Calculated properties

## Ru(0001), with a full layer of H in fcc hollows, C atom (in C8H22N2Si; bonded to 3 H and C; C-C 1.53 Å) of reacted SiH2(NHtBu)2 (turned into C8H23N2Si (with H from the slab, on Ru)), coverage 0.63 per nm²
PBEsol ΔSCF on r²SCAN+rVV10 geometries results
remark: not checked against measurements; other products may be lower; the hole is probably overscreened in this small cell
core-level C 1s binding-energy shift (relative to C bonded to 3 H and C in gaseous SiH2(NHtBu)2, after adding the adsorbate-free surface's work function): -0.47 eV

## amorphous Al2O3 with 7.2 OH per nm², C atom (in a molecule with no bond to the surface; bonded to 3 H and C; one of 2 alike) of intact adsorbed SiMe3(NEt2), coverage 0.90 per nm²
PBEsol ΔSCF on r²SCAN+rVV10 geometries results
remark: not checked against measurements; one small patch, and a learned potential made the glass; the surface is metastable, as it has a lower form
core-level C 1s binding-energy shift (relative to C bonded to 3 H and C in gaseous SiMe3(NEt2)): -0.50 eV

## hydroxylated (0001) surface of wurtzite ZnO with 5.6 bridging OH groups per nm², C atom (bonded to H, N and C; one of 2 alike) of intact adsorbed pyridine, surface coverage 0.92 nm⁻²
HSE06 ΔSCF on r²SCAN+rVV10 geometries results
remark: not checked against measurements; the slab has an unscreened polarization field; a bond of the surface opens; less sure, as electrons probably drifted into a level that the hole pulls down
C 1s CLS vs. C bound to H, N and another C in gas-phase C5H5N: -1.35 eV

## am-SiO2 with a surface concentration of 4.1 Si-CH3 moieties per nm², C atom (bonded to 3 H and C; one of 4 alike) of intact adsorbed Hf(OEt)4, surface coverage 0.34 nm⁻²
HSE06 ΔSCF on r²SCAN+rVV10 geometries results
remark: not checked against measurements; one small patch, and a learned potential made the glass
core-level C 1s binding-energy shift (relative to C bonded to 3 H and C in gaseous Hf(OEt)4): -0.97 eV

## amorphous Si3N4 surface bearing 4.3 F nm⁻² and 4.3 NH nm⁻², C atom (bonded to 2 H, O and C) of intact adsorbed EtOH, surface coverage 0.86 nm⁻²
PBEsol ΔSCF on r²SCAN+rVV10 geometries results
remark: not checked against measurements; one small patch, and a learned potential made the glass; the surface is metastable, as it has a lower form
C 1s BE shift vs. the C bonded to C, O and 2 H in ethanol vapour: -0.22 eV

## bare Cu(111) surface, C atom (bonded to 3 H and O; one of 4 alike) of intact adsorbed Ti(OMe)4, surface coverage 1.14 nm⁻²
r²SCAN ΔSCF on r²SCAN+rVV10 geometries results
remark: not checked against measurements; the hole is probably overscreened in this small cell; a charge-transfer final state, so the main line may lie higher
core-level C 1s binding-energy shift (relative to C bonded to 3 H and O in gaseous Ti(OMe)4, after adding the adsorbate-free surface's work function): -0.19 eV
final-state (screening) part of the C 1s shift (relative to C bonded to 3 H and O in gaseous Ti(OMe)4, after adding the adsorbate-free surface's work function): -1.53 eV

## bare Ir(111) surface, C atom (in C10H9Co2O4; bonded to O and Co, and to Ir of the surface; one of 2 alike) of reacted dicobalt hexacarbonyl tert-butylacetylene (split into C10H9Co2O4 (on Ir), 2 × CO (on Ir) and H (on Ir)), surface coverage 0.63 nm⁻²
RPBE ΔSCF on r²SCAN+rVV10 geometries results
remark: not checked against measurements; other products may be lower
core-level C 1s binding-energy shift (relative to C bonded to O and Co in gaseous CCTBA, a mean over 6 such atoms, after adding the adsorbate-free surface's work function): -2.04 eV

## anatase TiO2(001) hydroxylated to 4.7 terminal OH groups/nm², C atom (in C8H25HfN4; bonded to 3 H and N; one of 8 alike) of reacted Hf(NMe2)4 (turned into C8H25HfN4 (with H from the slab, on O and Ti)), surface coverage 0.78 nm⁻²
HSE06 ΔSCF on r²SCAN+rVV10 geometries results
remark: not checked against measurements; the real surface's full reconstruction is left out; other products may be lower
C 1s core-level shift (CLS) vs. C bonded to 3 H and N in gas-phase TDMAH, averaged over 8 such atoms: -0.24 eV

## bare, distorted (100) surface of cubic TaN, C atom (bonded to 3 H and C; one of 2 alike) of intact adsorbed ZnEt2, surface coverage 0.65 nm⁻²
r²SCAN ΔSCF on r²SCAN+rVV10 geometries results
remark: not checked against measurements; the thin slab distorts; the surface is metastable, as it has a lower form; the slab is probably too thin, so it may be 0.4 eV off
C 1s CLS (reference: C bonded to 3 H and C in gas-phase Et2Zn, work function φ of the adsorbate-free surface added): -1.52 eV
initial-state part of the C 1s shift (relative to C bonded to 3 H and C in gaseous ZnEt2, after adding the adsorbate-free surface's work function): 0.70 eV
final-state (screening) part of the C 1s shift (relative to C bonded to 3 H and C in gaseous ZnEt2, after adding the adsorbate-free surface's work function): -2.22 eV

## bare Ta(110) surface, C atom (in C2H5; bonded to 3 H and C, and to Ta of the surface) of reacted ZnEt2 (split into C2H5Zn (on Ta) and C2H5 (on Ta)), surface coverage 0.81 nm⁻²
PBEsol ΔSCF on r²SCAN+rVV10 geometries results
remark: not checked against measurements; other products may be lower
C 1s CLS (reference: C bonded to 3 H and C in gas-phase Et2Zn, work function φ of the adsorbate-free surface added): -0.56 eV

## hydroxylated monoclinic ZrO2(-111), with 4.5 bridging OH per nm², C atom (bonded to H, 2 C and Ru; one of 4 alike) of intact adsorbed tricarbonyl(1,3-cyclohexadiene)ruthenium, coverage 0.75 per nm²
r²SCAN ΔSCF on r²SCAN+rVV10 geometries results
remark: not checked against measurements
core-level C 1s binding-energy shift (relative to C bonded to H, 2 C and Ru in gaseous Ru(chd)(CO)3, a mean over 4 such atoms): -0.83 eV
initial-state part of the C 1s shift (relative to C bonded to H, 2 C and Ru in gaseous Ru(chd)(CO)3, a mean over 4 such atoms): 0.19 eV
final-state (screening) part of the C 1s shift (relative to C bonded to H, 2 C and Ru in gaseous Ru(chd)(CO)3, a mean over 4 such atoms): -1.02 eV

## OH/H-terminated Si(100)-(2×1) (one of each per dimer, all OH on the same side of the dimer row), C atom (in COS; bonded to O and S, and to Si of the surface) of reacted COS (inserted into a surface Si-Si bond), surface coverage 0.85 nm⁻²
PBEsol ΔSCF on r²SCAN+rVV10 geometries results
remark: not checked against measurements; the surface is metastable, as it has a lower form; other products may be lower; less sure, as electrons probably drifted into a level that the hole pulls down
C 1s core-level shift (CLS) from the C with O and S as bonded neighbors in an isolated COS molecule: -4.68 eV

## bare monoclinic-phase HfO2 (-111) substrate, C atom (in C2H6N; bonded to 3 H and N; one of 2 alike) of the adsorbed product of the step ZrCp(NMe2)3 → Zr(C5H5)(NMe2)2* + NMe2*, surface coverage 0.76 nm⁻²
PBEsol ΔSCF on r²SCAN+rVV10 geometries results
remark: not checked against measurements; the product may have lower forms
ΔBE(C 1s) relative to C bound to 3 H and N in CpZr(NMe2)3 vapor: -0.51 eV

## hydroxylated β-Ga2O3(010) surface with 5.8 terminal and 5.8 bridging OH groups per nm², C atom (in C4H10Ga; bonded to 2 H, C and Ga; C-C 1.54 Å, C-Ga 1.97 Å) of the adsorbed product of the step O-H* + GaEt3 → O-GaEt2* + C2H6, surface coverage 0.73 nm⁻²
HSE06 ΔSCF on r²SCAN+rVV10 geometries results
remark: not checked against measurements; the product may have lower forms
ΔBE(C 1s) relative to C bonded to 2 H, C and Ga in gaseous GaEt3: -0.98 eV

## clean AlN(10-10), C atom (in C8H24N4Ta; bonded to 3 H and N; C-N 1.48 Å; one of 6 alike) of reacted Ta(NMe2)5 (split into C8H24N4Ta (on Al and N) and C2H6N (on Al)), surface coverage 0.59 nm⁻²
r²SCAN ΔSCF on r²SCAN+rVV10 geometries results
remark: not checked against measurements; other products may be lower
ΔE_B(C 1s) relative to C bonded to 3 H and N in the free Ta(NMe2)5 molecule: 0.54 eV
initial-state part of the C 1s shift (relative to C bonded to 3 H and N in gaseous Ta(NMe2)5): 1.64 eV
final-state (screening) part of the C 1s shift (relative to C bonded to 3 H and N in gaseous Ta(NMe2)5): -1.10 eV

## SiO2/4H-SiC(11-20), C atom (bonded to 3 Si at 1.79 to 1.80 Å; 2.1 Å from the defect's centre; 3.6 Å into the 4H-SiC from the interface) at a Si vacancy (charge -2; spin moment 2 μB; 5.3 Å into the 4H-SiC from the interface) in a stack
r²SCAN ΔSCF on HSE06 geometries results
remark: atoms' shifts narrowly missed their lab check; one small model of the interface; the mean of any spin-split line
C 1s core-level shift relative to the mean binding energy inside defect-free 4H-SiC: -2.50 eV

## clean TiN(100), C atom (in C2H5; bonded to 2 H and C, and to Ti of the surface; one of 2 alike) of the adsorbed product of the step ZnEt* → Zn* + Et* (earlier: ZnEt2 dissociates at its bond to Et), surface coverage 0.86 nm⁻²
PBEsol ΔSCF on r²SCAN+rVV10 geometries results
remark: not checked against measurements; the product may have lower forms
C 1s CLS (reference: C bonded to 3 H and C in gas-phase Et2Zn, work function φ of the adsorbate-free surface added): -4.19 eV

## clean Ge(100)-p(2×2) surface with asymmetric dimers, C atom (in C2H6N; bonded to 3 H and N; one of 2 alike) of the adsorbed product of the step Sn(NMe2)4 → Sn(NMe2)3* + NMe2*, surface coverage 0.78 nm⁻²
HSE06 ΔSCF on r²SCAN+rVV10 geometries results
remark: not checked against measurements; the product may have lower forms
C 1s core-level shift relative to C bonded to 3 H and N in gas-phase Sn(NMe2)4: -0.92 eV

## bare Co(0001) surface, C atom (bonded to 3 H and C) of intact adsorbed EtI, surface coverage 1.19 nm⁻²
PBEsol ΔSCF on r²SCAN+rVV10 geometries results
remark: not checked against measurements; at best metastable, as a reacted form is lower; the hole is probably overscreened in this small cell
core-level C 1s binding-energy shift (relative to C bonded to 3 H and C in gaseous EtI, after adding the adsorbate-free surface's work function): -1.07 eV

## 4H-CSi, nearest-neighbor C_Si–F_C pair, 4H polytype, charge -3, on the Si site with 4 C at 1.89 to 1.90 Å, atom: C with 3 Si at 1.76 to 1.77 Å, 2.4 Å from the defect
PBEsol ΔSCF on r²SCAN geometries results
remark: such values missed their lab check
C 1s binding energy shift with respect to the corresponding site in the pristine bulk: -3.08 eV
C 1s binding energy minus its site-averaged value in the defect-free lattice: -3.06 eV

## clean InP(110), C atom (bonded to H, O and 2 C) of intact adsorbed iPrOH, surface coverage 0.68 nm⁻²
HSE06 ΔSCF on r²SCAN+rVV10 geometries results
remark: not checked against measurements
core-level C 1s binding-energy shift relative to C bonded to H, O and 2 C in gaseous iPrOH: -0.42 eV

## bare Cu2O(111), C atom (in C13H17HfO; bonded to 3 C and Hf; one of 2 alike) of reacted Hf(MeCp)2Me(OMe) (split into C13H17HfO (on O) and CH3 (on Cu)), coverage 0.81 per nm²
r²SCAN ΔSCF on r²SCAN+rVV10 geometries results
remark: not checked against measurements; another termination may be more stable; the surface is metastable, as it has a lower form; includes a rearrangement of the slab; other products may be lower; less sure, as electrons probably drifted into a level that the hole pulls down
core-level C 1s binding-energy shift (relative to C bonded to 3 C and Hf in gaseous Hf(MeCp)2Me(OMe)): 0.07 eV
final-state (screening) part of the C 1s shift (relative to C bonded to 3 C and Hf in gaseous Hf(MeCp)2Me(OMe)): -1.26 eV

## non-crystalline InGaZnO4 carrying 6.9 OH per nm² of surface, C atom (bonded to 3 H and C; one of 4 alike) of intact adsorbed SiH2(NEt2)2, surface coverage 0.43 nm⁻²
r²SCAN ΔSCF on r²SCAN+rVV10 geometries results
remark: not checked against measurements; one small patch, and a learned potential made the glass; the surface is metastable, as it has a lower form; at best metastable, as a reacted form is lower; a bond of the surface opens
C 1s XPS binding-energy shift relative to C bonded to 3 H and C in gaseous bis(diethylamino)silane (BDEAS): -0.74 eV
initial-state part of the C 1s shift (relative to C bonded to 3 H and C in gaseous SiH2(NEt2)2): -0.07 eV
final-state (screening) part of the C 1s shift (relative to C bonded to 3 H and C in gaseous SiH2(NEt2)2): -0.67 eV

## hydroxylated cubic bixbyite Y2O3(111) (3.1 bridging OH/nm²), C atom (in C5HF6O2; bonded to O and 2 C; one of 2 alike) of reacted hexafluoroacetylacetone (enol) (split into C5HF6O2 (on Y) and H (on O)), surface coverage 0.52 nm⁻²
PBEsol ΔSCF on r²SCAN+rVV10 geometries results
remark: not checked against measurements; other products may be lower; less sure, as electrons probably drifted into a level that the hole pulls down
core-level C 1s binding-energy shift (relative to C bonded to O and 2 C in gaseous Hhfac, a mean over 2 such atoms): -2.65 eV